nickel monosilicide (space group Pnma, no. 62), substitutional As-As pair on Si sites, structure type: MnP, supercell size: 96 sites by r²SCAN => As–As distance in the lowest-energy configuration found 3.19 Å